First-principles data

Compound  Symmetry  Case  Functional  Remark  Result
diamond cubic Si  Fd-3m  C on Si's site next to interstitial Fe, net spin 3 μB at charge +1 and 2 μB at charge 0, in a metastable form at charge +1  DD-r2SCAN  the pair isn't bound at some charges; from an extrapolated curve; such barriers missed their lab check, and real ones can be far lower  ΔEb for electron capture, q = +1 (classical, from potential energy curves along the configuration coordinate) 0.97 eV; classical hole trapping barrier from configuration-coordinate potential energy curves, defect charge 0 before capture 0.48 eV
H/Ge(001)-(2×1), H-covered everywhere but the reaction site  -  reaction In(CH3)3(g) → In(CH3)2* + CH3* (dissociative adsorption) at the two atoms of one dimer (bare Ge and bare Ge), lateral cell area of 2.56 nm²  r2SCAN+rVV10  -  In-Ge internuclear distance across the new bond in the optimized product structure 2.62 angstrom; C-Ge internuclear distance across the new bond in the optimized product structure 1.97 angstrom
cleavage of the Sn–O bond by aqueous OH⁻ in the SnF3-OSn(OH)3 cluster model of SnO2  -  hydrolysis reaction, 3 additional explicit waters, etchant concentration 1 mol/L  ωB97M-V/SMD//B3LYP-D4  this method missed its lab check; the metal has fewer neighbors than in many solids, so may react far more easily than its film; the metal may hold too few waters; ωB97M-V's barriers on metals are below measured ones; forms with a further bridge, which can be much lower, were left out  ΔG‡(25 °C, largest rise from reactants or any earlier minimum) 69.5 kJ/mol; log10 k (Eyring, per bond, k in s⁻¹, 25 °C, 1 M etchant) 0.6
an O vacancy with added H near the interface of Al2O3 on Ga-terminated GaAs(001)  -  0.1 Å into the amorphous Al2O3 from interface 1, the upper cation-terminated (001) face of GaAs against Al2O3  r2SCAN  one site in one model; includes a wider rearrangement of the stack; not checked against measurements  energy required to remove the H atom to a free neutral atom at fixed defect charge +1 2.31 eV; energy required to remove the H atom to a free neutral atom at fixed defect charge 0 1.89 eV
gaseous Mo(CO)5(PMe3)  -  name: pentacarbonyl(trimethylphosphine)molybdenum  G0W0@ωB97X-D3(BJ)//ωB97X-D3(BJ)  not checked against measurements  binding energy of occupied level 13, counted from the highest, with levels of like energy grouped 15.6 eV; binding energy of occupied level 14, counted from the highest, with levels of like energy grouped 16.0 eV; binding energy of occupied level 15, counted from the highest, with levels of like energy grouped 18.2 eV; binding energy of occupied level 16, counted from the highest, with levels of like energy grouped 18.3 eV; binding energy of occupied level 17, counted from the highest, with levels of like energy grouped 18.4 eV; binding energy of occupied level 18, counted from the highest, with levels of like energy grouped 18.8 eV
RuTi  Pm-3m  Y migration by the vacancy mechanism, on Ti's site, paired with a vacancy of Ti  optB86b-vdW on r2SCAN geometries  not checked against measurements; an upper bound; activation energies built on it missed their lab check  migration energy for three-dimensional diffusion 2.56 eV; highest saddle-point energy for solute jumps, relative to the most stable solute–vacancy pair 1.69 eV
initially clean Cu(111) with 1.5 H atoms added per nm²  -  recoil ejection of H from the surface, outermost surface H, 3-fold coordinated to Cu, one run after a 2.719 eV kick straight out along the normal, lateral cell area 0.66 nm², 0 K  r2SCAN molecular dynamics  -  net upward shift of the hydrogen atom 2.43 fs into the trajectory 0.54 angstrom; net upward shift of the hydrogen atom 5.37 fs into the trajectory 1.06 angstrom; net upward shift of the hydrogen atom 9.68 fs into the trajectory 1.58 angstrom; net upward shift of the hydrogen atom 15.17 fs into the trajectory 2.01 angstrom
interstitial hydrogen in amorphous indium tin zinc oxide (In:Sn:Zn = 1:1:1)  -  150-atom model no. 3  HSE06  a learned potential made the glass; not checked against measurements; the RPA puts such levels lower in energy  charge transition level ε(+1/-1) below the CBM using the lowest-energy site of each charge state (-1 state restricted to the hydride) -1.13 eV; EC − ε(+1/-1) with each charge state at its lowest-energy site -0.41 eV
gaseous Nb(O)HEt2  -  name: diethylhydridooxoniobium  ωB97M-V without VV10//ωB97X-D3(BJ)  not checked against measurements  mean static electronic polarisability 14.4 Å3
polar orthorhombic Hf0.25Zr0.75O2 (space group 29) with cation-site Ca at 3.12% and compensating O vacancies on 1.56% of the O sublattice  -  zero stress, one Zr24Hf7CaO63 SQS supercell, coherent switching path through the t-phase  r2SCAN  not checked against measurements  polarisation switching barrier 38.1 meV per formula unit; energy of the switched state relative to the initial state, with the dopant sites unchanged 15.4 meV per formula unit; half of the polarisation reversal 2P_s along the c-axis 47.0 μC cm⁻²
a Si vacancy with added 3 H near the interface of HfO2 on Si(001)  -  3.1 Å into the Si from interface 1, the upper (001) face of Si against HfO2  r2SCAN  one site in one model; the same calculation in HSE06 missed its lab check  +1/0 trap level above the silicon valence band edge 0.09 eV; 0/-1 trap level above the silicon valence band edge 0.74 eV
4H-silicon carbide  -  (B(Si)–Mg(Si)) defect complex, kk configuration on Si sites, total magnetic moment 2 μ_B for q = -1 and 1 μ_B for q = -2  HSE06  the spin is unsure  configuration coordinate displacement ΔQ for the -1/-2 transition 0.75 amu^½ Å; largest atom displacement on changing charge state, -1/-2 0.06 angstrom
nonpolar orthorhombic Pbcn HfO2 co-doped with 6.25% Y on the cation sublattice and 3.12% H on the anion sublattice  -  fully relaxed Hf30Y2O62H2 supercell, one special quasi-random structure  r2SCAN+rVV10  -  cell volume normalised by the number of cation sites 36.46 Å3
SiH3Cl* dissociation into SiH3* and Cl* on Si-terminated Mo3Si(110) with 17.0 preadsorbed O atoms per nm²  -  lateral cell area: 1.35 nm²  harmonic transition-state theory on r2SCAN+rVV10//rev-vdW-DF2  the same calculation in rev-vdW-DF2 missed its lab check on clean surfaces' barriers; the surface itself rearranges; the layer rearranges into a lower form than its reference; it may split as it lands; the layer has a lower arrangement that the search missed; the barrier may be too high, as the path starts above the reactants' lowest state; counts from the reactant's rearranged layer; the top may be too high, as its layer is in a higher form than the reactant's; the search may have missed a lower arrangement of the layer; may include a further rebuilding of the surface  log10(kf/s⁻¹) at 200 °C -20.9; log10(kf/s⁻¹) at 300 °C -15.3; log10(kf/s⁻¹) at 400 °C -11.4
transition state in the aqueous oxidation of the Si-Sb bond of Si(OH)3-SbH2 (a cluster model of antimony-doped silicon) by peracetic acid  -  3 further explicit waters, etchant at 1 mol/L, one-step oxidation; at this point: Si-O forms, Sb-O forms, Si-Sb breaks, O-O breaks and H transfer  B3LYP-D4/C-PCM  -  interatomic distance r(Si-Sb) for the bond to the departing group 2.622 angstrom; absolute value of the imaginary frequency 402 1/cm; bond-forming Si–O distance 2.081 angstrom; bond angle between the attacking and departing groups 82 degrees
a-SiO2 (4.1 OH/nm²)  -  band of the Hf-O stretch of OH bonded to Hf (one mode per cell) at the reacting site after the step (O)2HfCl2* + H2O → (O)2HfCl(OH)* + HCl (earlier: HfCl4 binds at O-H and loses Cl as HCl, then the grafted group loses Cl as HCl to another O-H), A_cell = 1.5 nm²  HSE06-D3(BJ)  one small patch, and a learned potential made the glass; the product may have lower forms  mean bond distance of the stretching bonds 1.894 angstrom